crystal & symmetry & system & functional & result \\
\hline
CdMgO$_{4}$V & #8 & - & DFT (r2SCAN) & average volume per atom 12.3 Å^3/atom \\
MgHgZnSe3 & P3m1 & - & Hartree-Fock & softest optical mode frequency at q = 0 (negative if unstable) 37.61 cm^-1 \\
AuInSc$_{2}$ & #123 & P = 1 GPa & HSE03 & DOS near E$_{F}$ (about ±0.2 eV) 0.433 states/eV per atom \\
GaIr$_{2}$Zn & #225 & - & DFT (r2SCAN) & calculated VBM–CBM gap 0.00 eV \\
Cu2Zn3 & R-3m & on the lattice of Pd2Zn3 & DFT (r2SCAN) & DOS near E$_{F}$ (about ±0.2 eV) 0.226 states/eV per atom \\
CdHgZn2Te3Se & Cm & - & DFT (r2SCAN) & direction-averaged hole mass m$_{h}$ (harmonic mean) 0.176 mₑ; largest normal-mode wavenumber at the simulation cell's Brillouin-zone center 192.5 cm^-1; mixing enthalpy with respect to Cm CdHgZn$_{2}$Te$_{4}$ and Cm CdHgZn$_{2}$Se$_{4}$ 9.129 meV per atom \\
Al$_{2}$AsIn$_{4}$Sb$_{5}$ & #156 & biaxial ε$_{∥}$ = +1%, (0001) plane & hybrid DFT (HSE06) & calculated E$_{g}$ (direct) 0.280 eV; ΔE vs. the undeformed cell 2.121 meV per atom; avg. in-plane stress (+ = tension) 1.061 GPa \\
Ga$_{7}$N$_{3}$P$_{2}$Sb$_{2}$ & #160 & - & DFT (PBEsol) & DOS near E$_{F}$ (about ±0.4 eV) 0.234 states/eV per atom \\
Fe$_{3}$Ti$_{2}$Y & #123 & - & DFT-LDA & calculated VBM–CBM gap 0.00 eV \\
AtBiS & #11 & - & r²SCAN+D3(BJ) & softest optical mode frequency at q = 0 (negative if unstable) 38.07 cm^-1 \\
L12 Cu$_{3}$Pt & - & - & PBEsol+SOC & softest optical mode frequency at q = 0 (negative if unstable) 143.7 cm^-1 \\
Cu$_{2}$SnY & #225 & - & hybrid DFT (HSE06) & Debye temperature Θ$_{D}$ from the average sound velocity 288.1 K \\
AgCu$_{2}$PS$_{4}$ & #31 & biaxial ε$_{∥}$ = +1.6%, (001) plane & DFT (r2SCAN) & average volume per atom 18.9 Å^3/atom \\
LuH2S2Cl & P21/m & - & DFT (PBEsol) & ε$_{s}$ 8.1 \\
N$_{2}$OTaY & #42 & - & DFT (PBEsol) & E$_{f}$ -1.99 eV atom⁻¹ \\
C$_{3}$GaNSn$_{3}$ & #6 & - & SevenNet-0 (machine-learned potential) & E$_{f}$ 0.54 eV atom⁻¹ \\